Q: What does SCAN give for TaRu2IrO8 (Imm2) (at 10 GPa)?
A: The density of electronic states g(E) within roughly 0.4 eV on either side of the Fermi level is 0.440 states/eV per atom.

Q: What does r²SCAN give for Sn$_{4}$GePb$_{7}$ (Cm, no. 8)?
A: The density of electronic states g(E) within roughly 0.4 eV on either side of the Fermi level is 0.219 states/eV per atom.